Calculated properties

Calculations on CuAlO2 in P63/mmc (on the lattice of CuGaO2) with SCAN yield a calculated E_gap of 1.94 eV.